Computed values

Calculations on WZ AlAs (under uniaxial strain of +2.4% in the [0001] direction) with DFT (r2SCAN) yield a total energy per atom referenced to zero strain of 5.975 meV per atom and a uniaxial stress (tension positive) of 3.484 GPa.
With PET-OMat-S (machine-learned potential), we obtain for Ga3Ba2Si (P6/mmm) ((11-20) in-plane biaxial strain of -3%) a total energy per atom referenced to zero strain of 14.67 meV per atom and an average of the two in-plane principal stresses (tension taken as positive) of -2.855 GPa.
With BLYP, we obtain for SnSSe (I4_1md) (under uniaxial strain of +1.5% in the [110] direction, other dimensions fixed) a total energy per atom referenced to zero strain of 0.737 meV per atom and a uniaxial stress (tension positive) of 0.648 GPa.
With optB86b-vdW+U, we obtain for scheelite-type MoCaO4 ((001) in-plane biaxial strain of -1%) a total energy per atom referenced to zero strain of 1.710 meV per atom and an average of the two in-plane principal stresses (tension taken as positive) of -1.884 GPa.
Calculations on Pt2TiZrSi2 (P-4m2) ((001) in-plane biaxial strain of -1.5%) with DFT-PBEsol yield a total energy per atom referenced to zero strain of 5.751 meV per atom and an average of the two in-plane principal stresses (tension taken as positive) of -3.423 GPa.
With WC, we obtain for Tl2Al2SSe3 (P3m1) ((0001) in-plane biaxial strain of -1%) a total energy per atom referenced to zero strain of 1.789 meV per atom and an average of the two in-plane principal stresses (tension taken as positive) of -1.202 GPa.
With DFT (r2SCAN), we obtain for SnSiO4 (Cmmm) ((010) in-plane biaxial strain of +1%) a total energy per atom referenced to zero strain of 4.390 meV per atom and an average of the two in-plane principal stresses (tension taken as positive) of 7.388 GPa.
With DFT (r2SCAN), we obtain for AlB2P2As (I-4m2) ((001) in-plane biaxial strain of +1%) a total energy per atom referenced to zero strain of 2.271 meV per atom and an average of the two in-plane principal stresses (tension taken as positive) of 2.438 GPa.
With SevenNet-l3i5 (machine-learned potential), we obtain for chalcopyrite SnMgP2 (under uniaxial strain of +3.6% in the [110] direction, other dimensions fixed) a total energy per atom referenced to zero strain of 9.634 meV per atom and a uniaxial stress (tension positive) of 3.277 GPa.
With DFT (r2SCAN), we obtain for SbAsN6 (R3) (+1.5% uniaxial strain along [11-20], other dimensions held) a total energy per atom referenced to zero strain of 1.070 meV per atom and a uniaxial stress (tension positive) of 1.970 GPa.
Calculations on Sr2AlNbO6 (Fm-3m) (-0.8% uniaxial strain along [110]) with DFT (r2SCAN) yield a total energy per atom referenced to zero strain of 0.709 meV per atom and a uniaxial stress (tension positive) of -2.415 GPa.
Calculations on CdHgSeTe (R3m) (+3% biaxial strain in the (0001) plane) with DFT (LDA) yield a total energy per atom referenced to zero strain of 13.68 meV per atom and an average of the two in-plane principal stresses (tension taken as positive) of 2.328 GPa.
Calculations on AuCa3N (Pm-3m) (under uniaxial strain of +2.4% in the [001] direction) with PET-MAD-S 1.6 (machine-learned potential) yield a total energy per atom referenced to zero strain of 3.757 meV per atom and a uniaxial stress (tension positive) of 2.204 GPa.
Calculations on wurtzite InP (P6_3mc) (under uniaxial strain of -0.8% in the [11-20] direction) with Vashishta (force field) yield a total energy per atom referenced to zero strain of 0.418 meV per atom and a uniaxial stress (tension positive) of -0.648 GPa.
Calculations on ZnMgCdSSe2 (Cc) (under uniaxial strain of +0.75% in the [010] direction) with DFT (r2SCAN) yield a total energy per atom referenced to zero strain of 0.252 meV per atom and a uniaxial stress (tension positive) of 0.433 GPa.
With PET-OMat-S+D3(BJ) (machine-learned potential), we obtain for InSc3N4 (Pmmm) ((010) in-plane biaxial strain of -2.4%) a total energy per atom referenced to zero strain of 18.92 meV per atom and an average of the two in-plane principal stresses (tension taken as positive) of -11.60 GPa.
With vdW-DF3-opt2, we obtain for Al3NPAs (Imm2) (-2% biaxial strain in the (001) plane) a total energy per atom referenced to zero strain of 6.653 meV per atom and an average of the two in-plane principal stresses (tension taken as positive) of -3.098 GPa.
Calculations on PNO (I212121) (+1.6% uniaxial strain along [100], other dimensions held) with PBEsol+D3(BJ) yield a total energy per atom referenced to zero strain of 1.092 meV per atom and a uniaxial stress (tension positive) of 1.898 GPa.
With DFT (LDA), we obtain for PtHfSi (F-43m) (under uniaxial strain of +2% in the [001] direction) a total energy per atom referenced to zero strain of 3.181 meV per atom and a uniaxial stress (tension positive) of 2.835 GPa.
Calculations on Zn2STe (P3m1) (under uniaxial strain of +3% in the [0001] direction) with DFT-PBEsol yield a total energy per atom referenced to zero strain of 6.082 meV per atom and a uniaxial stress (tension positive) of 3.058 GPa.
Calculations on ZnSiN2 (P3m1) (-0.75% uniaxial strain along [11-20]) with DFT (r2SCAN) yield a total energy per atom referenced to zero strain of 0.569 meV per atom and a uniaxial stress (tension positive) of -2.171 GPa.
With rVV10, we obtain for tetradymite-type Bi2Se2Te (shear strain of +1.2% between the [1-100] and [11-20] directions) a total energy per atom referenced to zero strain of 0.374 meV per atom and a shear stress τ of 0.314 GPa.
Calculations on cubic CaSiO3 perovskite (Pm-3m) (+4.5% (110) biaxial strain, out-of-plane dimension fixed) with DFT (LDA) yield a total energy per atom referenced to zero strain of 61.34 meV per atom and an average of the two in-plane principal stresses (tension taken as positive) of 22.56 GPa.
With DFT-PBEsol, we obtain for InNaK2I4 (P2/m) (under uniaxial strain of +1.5% in the [010] direction, other dimensions fixed) a total energy per atom referenced to zero strain of 0.613 meV per atom and a uniaxial stress (tension positive) of 0.323 GPa.